DFT (LDA) run on indium-doped AlN, hexagonal BN-like polymorph with planarity enforced, 16.7% cation-site doping, +1% biaxial strain relative to the wurtzite phase's (0001) plane, one Al40In8N48 SQS cell (remark: not checked against measurements) finished: energy relative to the wurtzite film = 414.7 meV per formula unit
HSE06 on r2SCAN+rVV10 geometries run on wurtzite Al0.67Sc0.33N with Ga on 16.7% of the cation sites, (0001) film at -1% biaxial strain, one quasi-random Al24Sc16Ga8N48 cell, lowest unconstrained path found for polarization reversal in 48 formula units (remark: not checked against measurements) finished: ferroelectric switching energy barrier = 67.4 meV per formula unit
HSE06 on r2SCAN geometries run on amorphous InGaZnO4 of low density (4.75 g/cm³), In atom (neighbours O at 2.10, 2.10, 2.11, 2.19 and 2.20 Å; nearest metal In at 3.15 Å; 2.34 Å from the defect) at an O vacancy (charge +1; the missing O was bonded to 1 In, 2 Ga and 1 Zn; nearest metals Ga at 1.9 Å, Ga at 2.1 Å, In at 2.3 Å, Zn at 2.5 Å and Ga at 2.9 Å) (remark: not checked against measurements; a learned potential made the glass; this method's Ga and In couplings were 30 to 70% too small in two measured radicals; the isotropic part lacks core polarization; this form is never the stable one in HSE06) finished: ¹¹⁵In isotropic hyperfine coupling constant = 202 MHz, A_min(¹¹⁵In) (hyperfine principal value of smallest magnitude) = 196 MHz, ¹¹⁵In A-tensor principal value (middle by absolute value) = 197 MHz, ¹¹⁵In A-tensor principal value (largest by absolute value) = 213 MHz
DFT (r2SCAN) run on missing O atom with N added, near the boundary of amorphous HfO2 on amorphous In3GaZn2O8, depth in a-In3GaZn2O8 = 6.4 Å, relative to interface 1 (remark: one site in one model; a metastable level in HSE06; the glass itself may hold the carrier; the same calculation in HSE06 missed its lab check) finished: trap energy ET − EV for the 0/-1 transition, with respect to the a-In3GaZn2O8 valence band = 0.92 eV
transition-state theory on r2SCAN+rVV10 run on β-Si3N4(0001) with mixed OH/NH termination (6.0 and 6.0 groups per nm², respectively), Mo(CO)6 adsorbed, lateral cell area: 1.50 nm² (remark: not checked against measurements; the slab has a lower form) finished: Arrhenius activation energy Ea,des for desorption of the intact molecule, T = 250 °C = 0.54 eV, log10 of the prefactor of molecular desorption in s⁻¹ at 250 °C = 17.1, log10 of the molecular desorption rate constant in s⁻¹ at 150 °C = 10.7, log10 of the molecular desorption rate constant in s⁻¹ at 250 °C = 11.9, log10 of the molecular desorption rate constant in s⁻¹ at 350 °C = 12.7
r2SCAN+rVV10//rev-vdW-DF2 run on Ir(acac)(CO)2 adsorbed on Ir(111), acac: acetylacetonate (remark: the same calculation in rev-vdW-DF2 missed its lab check) finished: energy of adsorption (negative = exothermic) = -3.57 eV, E_form using solid Ir and CH4, H2O and H2 gases as references = 7.44 eV
r2SCAN+rVV10 run on a 3-atom Al cluster on Cu(100), lowest heaped or upright form finished: shortest Al-Al internuclear distance in the cluster = 2.60 Å, d_min to surface Cu = 2.40 Å, sum of the Bader charges of the cluster atoms = 1.85 e, Hirshfeld net spin population N↑ − N↓ of the cluster = 0.0 μB, cluster–support adhesion energy, E_adh (gas-phase cluster fixed in the adsorbed geometry as reference, positive for binding) = 6.12 eV
PBEsol ΔSCF on r2SCAN+rVV10 geometries run on bare NiAl(110) surface, F atom (bonded to 2 Al of the surface; one of 2 alike) of reacted NF3 (split into N (on Al and Ni) and 3 × F (on Al)), at a coverage of 1.08/nm² (remark: not checked against measurements; other products may be lower) finished: F 1s core-level shift (CLS) from F bound to N in gas-phase NF3 after conversion to the vacuum scale by adding the adsorbate-free surface's work function = -4.84 eV
scalar-relativistic ωB97M-V run on single gas-phase pair of neutral Ne and Cu atoms, zero of energy at infinitely separated atoms, lowest electronic state obtained (remark: not checked against measurements) finished: pair potential V(r) at r = 1 Å = 43.70 eV, pair potential V(r) at r = 1.1 Å = 26.20 eV, pair potential V(r) at r = 1.2 Å = 15.74 eV, pair potential V(r) at r = 1.3 Å = 9.544 eV, pair potential V(r) at r = 1.4 Å = 5.875 eV, pair potential V(r) at r = 1.5 Å = 3.692 eV
PBE0-D3(BJ)/SMD//B3LYP-D4 run on aqueous cleavage of the Si-N bond of SiH(NH2)2-NHSiH3 (a cluster model of hydrogen-rich nitride or polysilazane) by F⁻, associative attack at 1 molar etchant, with 3 more water molecules included explicitly (remark: this method missed its lab check) finished: complexation free energy at 25 °C (reactant complex minus separated reactants) = 21.5 kJ/mol, G_rel of the 1st TS (forming Si–F bond, 25 °C, zero at separated reactants) = 53.9 kJ/mol, Gibbs energy change from the separated reactants to the first intermediate (adduct) at 25 °C = 33.5 kJ/mol, Gibbs free energy change from the isolated reactants to the second transition state (hydrogen transfer) at 25 °C = 59.5 kJ/mol, Gibbs free energy of the second intermediate (adduct) relative to the separated reactants at 25 °C = 62.7 kJ/mol, relative Gibbs energy of TS3 (Si-N scission, 25 °C, separated reactants = 0) = 71.8 kJ/mol
transition-state theory on rev-vdW-DF2//r2SCAN+rVV10 run on clean ruthenium (0001) surface, reaction Ru(dmbd)(CO)3 → Ru(dmbd)(CO)2* + CO* (Ru(dmbd)(CO)3 = tricarbonyl(2,3-dimethylbutadiene)ruthenium) at a full inhibitor layer of butylphosphonic acid (bound by BuPO3H2 → PC4H10O3* + ½ H2; 5.7 per nm²), less one molecule per cell,, cell footprint 1.57 nm², gas pressure set to 10 Pa (remark: not checked against measurements; from a constrained structure, not a true saddle; the final products' energy is unknown; the reference layer relaxed to a lower form; the top may be a constrained point on the way into the layer; with estimated vibrations) finished: log10(r_net / s⁻¹) per site at 150 °C, competing reactions neglected = -37.0, log10(r_net / s⁻¹) per site at 250 °C, competing reactions neglected = -30.4, log10(r_net / s⁻¹) per site at 350 °C, competing reactions neglected = -25.9
DD-RSH-CAM run on cubic CdS (F-43m, cubic), phosphorus incorporated on the cadmium sublattice finished: trap level Et − Ev (1+/3+) = 1.35 eV, trap depth Ec − Et (1+/3+) = 1.33 eV
transition-state theory on CCSD(T)//PBE0-D3(BJ) run on gas-phase reaction Sn(OMe)4 → SnH(OMe)3 + HCHO (remark: not checked against measurements) finished: base-10 logarithm of the high-pressure limiting rate constant (in s⁻¹) at 200 °C = -10.9, base-10 logarithm of the high-pressure limiting rate constant (in s⁻¹) at 300 °C = -6.7, base-10 logarithm of the high-pressure limiting rate constant (in s⁻¹) at 400 °C = -3.7
r2SCAN-D4//ωB97X-D3(BJ) run on the gas-phase dissociative electron attachment e⁻ + AlCl3(NHMe2) → AlCl2(NHMe2) + Cl⁻ (remark: not checked against measurements) finished: thermochemical threshold at 0 K = 1.72 eV
r2SCAN+rVV10 run on amorphous hydrogenated silicon carbonitride (a-SiCN:H) containing 21 at.% hydrogen (Si46N32C26H28 model), reaction Si-N + H2O → Si-OH + H-N of one molecule with one Si-N bond, at one 1.84 Å bond picked for a low transition state, with the attacked Si bonded to 1 N and 3 C, and the leaving N to 3 Si at angles of 84° and 132° to the bond, at the transition state (remark: the glass is a bond-switching model) finished: partial charge of the attacked silicon from Bader analysis = 2.80 e, Bader charge of the leaving nitrogen = -2.15 e, Bader charge on the O atom of the molecule = -1.43 e, Bader charge on the transferred H atom = 0.65 e
DFT (r2SCAN) run on tantalum aluminum carbide (Ta2AlC) (P63/mmc, hexagonal), hydrogen diffusing interstitially, highest-energy transition state of (001) in-plane migration, H with 2 Al and 1 Ta neighbors (remark: rough, from a coarse k-mesh) finished: relaxation volume = 1.0 Å^3
r2SCAN+rVV10 run on HCl on pristine rutile-type SnO2(110), coverage 0.78 per nm², reacted: split into Cl (on Sn) and H (on O), 1 Cl-H bond opened finished: net atomic (Bader) charge on the original adsorbate atoms = 0.02 e, VL shift upon adsorption = 0.00 eV
ωB97M-V//ωB97X-D3(BJ) run on reaction SnF(NH2)2(g) + e⁻ → Sn(NH2)2⁺(g) + F(g) + 2e⁻ (remark: not checked against measurements) finished: thermochemical threshold at 0 K = 11.62 eV
DFT (r2SCAN) run on amorphous indium gallium zinc oxide with an atomic ratio of In:Ga:Zn = 5:1:6, O atom (bonded to 2 In and 2 Zn; 2.94 Å from the defect) at an O vacancy (charge +2; the missing O was bonded to 3 In; nearest metals In at 2.3 Å, In at 2.5 Å, In at 3.0 Å, In at 3.2 Å and In at 3.3 Å) (remark: not checked against measurements; a learned potential made the glass; includes a lasting rearrangement of the glass; without the cell's charged background, about 0.2 eV higher per unit of positive charge; with the core hole its sign may differ) finished: initial-state O 1s core-level binding energy shift relative to the O average in the defect-free film = 0.23 eV, initial-state O 1s core-level binding energy shift relative to the same atom in the defect-free structure = 0.21 eV
transition-state theory on optB88-vdW//r2SCAN+rVV10 (no better than guessing on published processes) run on clean Mo(110) vs. a-Si3N4 bearing 4.3 NH2/nm² and 4.3 NH/nm², initial uptake of MoCl5 after the inhibitor butyl(dimethylamino)dimethylsilane (100 Pa; a full layer wherever it stays), precursor supplied at 10 Pa (remark: r2SCAN+rVV10 missed its lab check on sticking probabilities; first steps on ideal surfaces, not a film's selectivity; one patch of a glass that a learned potential made; the slab has a lower form; this approach missed its lab check on selectivity; uptake on Mo(110) is rough; uptake on Si3N4 may be too high) finished: log10 of the uptake rate ratio of Mo(110) to Si3N4 at 250 °C = 0.0, log10 of the uptake rate ratio of Mo(110) to Si3N4 at 400 °C = 0.0, log10 of the uptake rate ratio of Mo(110) to Si3N4 at 550 °C = 0.4
optB88-vdW//r2SCAN+rVV10 run on clean tungsten (110) surface, reaction MoOCl4 → MoOCl3* + Cl* at a full inhibitor layer of butylphosphonic acid (bound by BuPO3H2 → PC4H10O3* + ½ H2; 5.4 per nm²), lateral cell area: 1.48 nm² (remark: not checked against measurements; includes a rearrangement of the surface; the inhibitors move aside, over an unknown barrier) finished: reaction energy to the adsorbed products, relative to the separated reactants = -1.17 eV
DFT (PBEsol) run on hydrogen impurity at the CSL Σ9 (114)[1-10] symmetric tilt boundary in fcc rhodium, 1 solute atom per 1.23 nm² (remark: the same calculation in r2SCAN missed its lab check) finished: solute binding energy at the most stable site relative to an interstitial site in bulk Rh, negative if bound = -0.20 eV
optB88-vdW//rev-vdW-DF2 run on balanced reaction 2 Ni(CO)4 + 3 SiH2I2 → Ni2Si + 2 SiHI3 + 8 CO + 2 H2 (solid Ni2Si, all other species gaseous) (remark: this method missed its lab check, putting depositions too far uphill) finished: E_elec(products) − E_elec(reactants) = 3.89 eV, ΔG at 200 °C with each gas at 1 bar = -0.84 eV, ΔG at 300 °C with each gas at 1 bar = -1.73 eV, ΔG at 400 °C with each gas at 1 bar = -2.62 eV
DFT (PBEsol) run on polar Pca2₁ phase of ZrO2 with 25 cat.% Sn, σ = 0, Zr24Sn8O64 SQS (one configuration), monodomain, direction 1 = longest axis, direction 3 = +P defined from the fluorite structure (remark: not checked against measurements) finished: stiffness tensor element c11 = 160 GPa, stiffness tensor element c22 = 333 GPa, stiffness tensor element c33 = 317 GPa, stiffness tensor element c23 = 95 GPa, stiffness tensor element c13 = 12 GPa, stiffness tensor element c12 = 61 GPa